Calculated properties

Task: estimate the PBEsol result for a (010)-oriented surface of monoclinic SiO2 (space group Cc, #9) (8.7 Å film).
Answer: calculated band gap 1.73 eV
Measurements on bulk SiO2 (amorphous) find a band gap of 8.9 eV (approximate).

Task: estimate the LDA result for orthorhombic In3AlP3As (space group Aem2, #39).
Answer: calculated band gap 0.75 eV

Task: estimate the HSEsol result for cubic Ca6Ge2SO (space group Fm-3m, #225).
Answer: calculated band gap 0.58 eV

Task: estimate the r²SCAN result for a (111)-oriented surface of diamond-cubic Ge (9.9 Å film, hydrogen-capped).
Answer: calculated band gap 0.77 eV